{"compound": "intermetallic Mg3Zr2Ga3", "space_group": "Pmmm", "system": "neutral vacancy on the Mg sublattice (V_{Mg}) (site 2 of 3), supercell size: 32 atoms", "method": "hybrid DFT (HSE06)", "density of states within about 0.4 eV of the Fermi level [states/eV per atom]": 0.294}
{"compound": "intermetallic Mg4PdZn2", "space_group": "R-3m", "system": "(0001) face, 14.4 Å slab", "method": "DFT (r2SCAN)", "density of states within about 0.2 eV of the Fermi level [states/eV per atom]": 0.358}
{"compound": "Hf4O (hafnium oxide)", "system": "(010) surface slab, ca. 14 Å thick, outermost hafnium exchanged for titanium", "method": "DFT-PBEsol", "remark": "doubtful", "density of states within about 0.2 eV of the Fermi level [states/eV per atom]": 0.868, "spin polarisation near the Fermi level [%]": 22.23, "largest spin moment on one atom [μB]": 0.735}
{"compound": "1T-NbSe2", "space_group": "P-3m1", "system": "substitutional Sb impurity at the Nb site (Sb_{Nb}), 1 in every 9 substituted", "method": "DFT (r2SCAN)", "density of states within about 0.4 eV of the Fermi level [states/eV per atom]": 0.452}
{"compound": "Ga2NP", "space_group": "R3m", "system": "Si substituting for Ga (next to 4 N), 1 in 16", "method": "hybrid DFT (HSE06)", "calculated gap between filled and empty levels [eV]": 0.000}
{"compound": "NbW2Mo3", "space_group": "Cmmm", "system": "(010) surface, 19.0 Å film", "method": "vdW-DF2", "remark": "doubtful: it includes the strain energy of another functional's geometry", "surface energy [J/m²]": 3.46}
{"compound": "intermetallic Sc2Mn3Al", "space_group": "R-3m", "method": "DFT (r2SCAN)", "lattice constant a [Å]": 4.867, "lattice constant c [Å]": 12.74}
{"compound": "LaRhAl2", "system": "(001) film, about 11 Å thick (on the ordered crystal's own axes), with In for the outermost Al", "method": "DFT-PBEsol", "mean distance to the nearest neighbour [Å]": 2.638, "height between the outermost atoms [Å]": 10.38, "distance from a replaced site to the nearest atom of the rest of the film [Å]": 2.748}
{"compound": "ScSi2NbO8", "space_group": "I-4", "system": "neutral vacancy on the Nb sublattice (V_{Nb}), supercell size: 48 atoms", "method": "DFT (r2SCAN)", "mean outward shift of the defect site's first shell of neighbours [Å]": 0.239, "largest shift of a host atom [Å]": 0.529}
{"compound": "intermetallic Ba2Ga3Sn5", "space_group": "C222", "system": "substitutional Al impurity at the Sn site (Al_{Sn}) (site 1 of 4), 1 in every 15 substituted", "method": "DFT (r2SCAN)", "substitution energy [eV]": 0.28}
{"compound": "SiCl2", "space_group": "Pnma", "system": "neutral Si-on-Cl antisite (Si_{Cl}) (site 1 of 2), supercell size: 24 atoms", "method": "r2SCAN+D3(BJ)", "mean outward shift of the defect site's first shell of neighbours [Å]": -0.028, "largest shift of a host atom [Å]": 0.268}
{"compound": "BaMg2O3 (barium magnesium oxide)", "space_group": "Immm", "system": "(100) face, 8.9 Å slab", "method": "r2SCAN+D3(BJ)", "remark": "doubtful: it includes the strain energy of another functional's geometry", "surface energy [J/m²]": 1.61}
{"compound": "TiNiSi-type YPdAl", "system": "(001) face, 7.7 Å slab", "method": "hybrid DFT (HSE06)", "calculated band gap [eV]": 0.00}
{"compound": "ordered Mg0.5Cd0.5S0.5Se0.5", "space_group": "P4/mmm", "system": "substitutional Zn impurity at the Mg site (Zn_{Mg}), 1 in every 8 substituted", "method": "DFT-PBEsol", "density of states within about 0.4 eV of the Fermi level [states/eV per atom]": 0.161}
{"compound": "orthorhombic PdSn", "system": "(110) face, 6.6 Å slab", "measured": "bulk PdSn (B31, Pnma): band gap 0 eV (a metal, no gap)", "method": "hybrid DFT (HSE06)", "calculated band gap [eV]": 0.00}
{"compound": "CsCl-type IrAl", "system": "substitutional Li impurity at the Ir site (Li_{Ir}), 1 in every 16 substituted", "method": "BLYP", "remark": "doubtful: it includes the strain energy of another functional's geometry", "substitution energy [eV]": 0.49}
{"compound": "AlNb2C (aluminum niobium carbide)", "space_group": "Cm", "method": "HSE03", "remark": "doubtful: the average over energy may be far from the value at the Fermi level itself, and can even change the other way", "density of states within about 0.4 eV of the Fermi level [states/eV per atom]": 0.303}
{"compound": "In4Se3S2", "space_group": "C2/m", "method": "DFT (r2SCAN)", "lattice constant a [Å]": 13.39, "lattice constant b [Å]": 3.954, "lattice constant c [Å]": 9.832, "β of the conventional cell [°]": 120.9}
{"compound": "enargite-type Cu3SbS4", "system": "substitutional Be impurity at the Cu site (Be_{Cu}) (site 2 of 2), 1 in every 12 substituted", "method": "PET-OMat-S (machine-learned potential)", "substitution energy [eV]": -1.05}
{"compound": "Ti4MoC5", "space_group": "R-3m", "system": "N substituting for C (site 1 of 3), 1 in 20", "method": "BEEF-vdW", "remark": "doubtful: it includes the strain energy of another functional's geometry", "substitution energy [eV]": -1.77}
{"compound": "Ca2Ta2O7 (calcium tantalum oxide)", "space_group": "C2/m", "system": "substitutional Hf impurity at the Ta site (Hf_{Ta}), 1 in every 6 substituted", "method": "hybrid DFT (HSE06)", "remark": "doubtful", "substitution energy [eV]": 2.20}
{"compound": "Ta3Nb4C7 (tantalum niobium carbide)", "space_group": "R-3m", "method": "DFT-PBEsol", "density of states within about 0.4 eV of the Fermi level [states/eV per atom]": 0.335, "shear modulus (Hill average) [GPa]": 227.0, "Young's modulus (Hill average) [GPa]": 554.2, "elastic constant C11 [GPa]": 620.2, "elastic constant C12 [GPa]": 163.2, "elastic constant C13 [GPa]": 208.1}
{"compound": "TiHf5NbC7", "space_group": "Cm", "method": "DFT (r2SCAN)", "lattice constant a [Å]": 5.610, "lattice constant b [Å]": 3.239, "lattice constant c [Å]": 18.55}
{"compound": "intermetallic Mg4La2RhAg", "space_group": "Amm2", "system": "neutral vacancy on the Mg sublattice (V_{Mg}) (next to 2 Ag, 5 La, 4 Mg and 1 Rh), 32-atom simulation cell, with respect to the elemental phases", "method": "hybrid DFT (HSE06)", "remark": "doubtful: it includes the strain energy of another functional's geometry", "defect formation energy [eV]": 1.62}